Compound, Space group, Method, Result
Nb2Te2Se, C2/m, r²SCAN+rVV10, magnetic moment 0.0 μB per atom
Cd2SeS, P3m1, r²SCAN+rVV10, volume 27 Å³ per atom
FeBi2, I4/mcm, r2SCAN, volume 24 Å³ per atom
CaGe, Cmcm, r2SCAN, ratio of the second-greatest to the greatest of the three principal plasma energies 0.83; share of sunlight that a flat surface absorbs 62 %; transmittance of daylight through a film 10 nm thick 30 %; plasmonic quality −ε1/ε2 at 633 nm 0.00; reflectance at 633 nm 35 %; contrast of the reflectance between polarisations at 633 nm 16 points
MnIn2F6, P-1, "r²SCAN+rVV10 with independent particles and HSE06's gap, at 589 nm", "birefringence at 589 nm, if that lies below the direct gap 0.178; refractive index at 589 nm, if that lies below the direct gap 1.76"
ScAlGe(130) surface, Cmcm, r2SCAN, surface energy 0.9 J/m²
YCuTe2, P2/m, Boltzmann equation in r²SCAN+rVV10, "share of the lattice thermal conductivity that is tunnelling between modes at 300 K by the Boltzmann equation in r2SCAN 7.40 %; ratio of the best direction's lattice thermal conductivity to the worst's at 300 K by the Boltzmann equation in r2SCAN 1.98; lattice thermal conductivity in its worst direction at 300 K by the Boltzmann equation in r2SCAN 1.52 W/(m K); mean width of the phonons, as a share of their frequency, at 300 K by the Boltzmann equation in r2SCAN 3.08 %; mean lattice thermal conductivity at 300 K by the Boltzmann equation in r2SCAN 2.22 W/(m K)"
ErFe2Ge2, I4/mmm, r2SCAN, formation energy -0.5 eV per atom